Computed values

compound & case & functional & remark & Δ(2γ_int) per solute atom in the Rice-Wang model, solute at its most stable site on either fracture surface (negative = embrittling) [eV] \\
\hline
Ru Σ7 (0001) twist GB (hcp) with S & solute concentration at the boundary of 1 atom/1.33 nm² & PBEsol & only its sign in r2SCAN was checked against measurements & -3.12 \\